r2SCAN-D4/SMD//B3LYP-D4 with 12 explicit outer waters predicts that the reaction of [Ru(HO2)(H2O)5]²⁺ with HO2⁻ in water to give [Ru(HO2)2(H2O)4]⁺ and H2O (ligand, in any protonation state: peroxide) (remark: the same calculation in ωB97M-V/SMD missed its lab check; the method's mean absolute error on like measurements is 1.9 log units) has a common logarithm of the equilibrium binding constant at 25 °C of 12.3.
binary-encounter-Bethe (BEB) theory on Hartree-Fock orbitals with an ωB97M-V threshold gives gaseous SeH(CF3) (name: hydrido(trifluoromethyl)selenium) (remark: not checked against measurements) a peak value of the total electron ionisation cross-section Q_ion of 7.92 Å² and an incident electron energy at maximum ionization cross section of 94 eV.
r2SCAN gives the point defect P_O in m-HfO2 (on the O site with 4 Hf neighbours at a mean 2.20 Å, net spin 0 μB at charge +5 and 1 μB at charge +4, in a metastable form at charge +5) (remark: it has rearranged away from the named sites; one charge is never the lowest (negative U); an unsure charge correction; the host also self-traps holes; such energies were too low in their lab check) a vertical absorption energy for exciting a valence band electron to the defect at charge +5 of 3.70 eV.
B2GP-PLYP-D3(BJ)//ωB97X-D3(BJ) gives the reaction SiCl2(NH2)2(g) + e⁻ → SiCl2(NH2)⁻(g) + NH2(g) (remark: not checked against measurements) a 0 K thermochemical limit for the reaction of 2.53 eV.
r2SCAN+rVV10 predicts that the etch step (*O)3Si(CH3) + HCl(g) → (*O)2SiCl(CH3) + *OH (HCl breaking the Si-O back bond) on amorphous SiO2 with 4.1 Si-CH3 per nm² (at the Si that starts bonded to O at 1.61, O at 1.64, O at 1.66 and C at 1.84 Å, whose 1.66 Å bond breaks, 1.45 nm² cell) (remark: one patch of a glass that a learned potential made; one site of one small amorphous model; charges from the smooth valence density) has a net Bader charge on the atoms originating from the gas at the transition state of -0.04 e.
PBEsol ΔSCF on r2SCAN+rVV10 geometries gives an O atom (bonded to C; one of 3 alike) of gaseous tricarbonyl(methylcyclopentadienyl)manganese (Mn(MeCp)(CO)3) (isolated molecule) (remark: its lab check passed, but lacked some of these elements) an O 1s ionization potential (IP, relative to vacuum, aligned to one experimental line) of 538.76 eV and a ΔBE(O 1s) vs. gas-phase H2O (reference O bonded to 2 H) of -1.14 eV.
rev-vdW-DF2 gives Mo(CO)3 adsorbed on the Mo(321) surface a net QTAIM charge on the adsorbate of -3.09 e, a change in work function due to adsorption of one adsorbate per 1.11 nm² of 0.29 eV and a highest adsorbate normal-mode frequency (harmonic approximation) of 1276 1/cm.
r2SCAN+rVV10 predicts that antipolar orthorhombic (Pbca) Hf0.5Zr0.5O2 with Ge on 25% of the cation sites (stress-free, one quasi-random Hf12Zr12Ge8O64 cell) has an average effective coordination number of O of 2.9 and an average bond distance of O to its bonded neighbors of 2.042 Å.